Simulation summary

We ran optB88-vdW on Ti₃MnCr₄ (space group Im3̄m, cubic) (remark: doubtful: it includes the strain energy of another functional's geometry) and found that its energy of mixing from Ti3Cr5 and Ti3Mn5 in the Im-3m structure is 36.40 meV/atom.